Simulation summary

Ta3TiV4Si4 (space group I4mm) by PET-MAD-S 1.6 (machine-learned potential) → bulk modulus 177 GPa
AgZnHgGaS2Se2 (space group Cm) by PBEsol → bulk modulus 58 GPa
Rb2In2As2O (space group C2/m) by PBEsol → bulk modulus 28 GPa
MgTiPd2 (space group Cmmm) by PBEsol → bulk modulus 123 GPa
Pd3PtCd2 (space group P4/mmm) by PET-OMat-S (machine-learned potential) → bulk modulus 134 GPa
Nb3GaN (niobium gallium nitride) (space group Cmcm) by r2SCAN → bulk modulus 220 GPa
Zn3GeTe2F6 (space group C2) by SevenNet-0 (machine-learned potential) → bulk modulus 35 GPa
ZrPtGa2 (space group Pnma) by MACE-MPA-0 (machine-learned potential) → bulk modulus 135 GPa
Ca3Bi3As2PSe2S (space group P1) by r2SCAN → bulk modulus 53 GPa
ZnAlSbTe (space group Cm) by PBEsol → bulk modulus 51 GPa
In6AsSb5 (space group Amm2) by PBEsol → bulk modulus 49 GPa
Nb4NiInC2 (niobium nickel indium carbide) (space group P-6m2) by MACE-MPA-0 (machine-learned potential) → bulk modulus 165 GPa
intermetallic Sr3Au2Sn3Pb (space group Cm) by r2SCAN (remark: doubtful: this method may have relaxed the cell to another structure than the given one) → bulk modulus 45 GPa
Ba2IrGaN (barium iridium gallium nitride) (space group P4/mmm) by PET-OMat-S (machine-learned potential) → bulk modulus 58 GPa
intermetallic WNi8 (space group I4/mmm) by PET-OMat-S (machine-learned potential) → bulk modulus 214 GPa
Gd6MoO12 (gadolinium molybdenum oxide) (space group R-3) by PBEsol → bulk modulus 148 GPa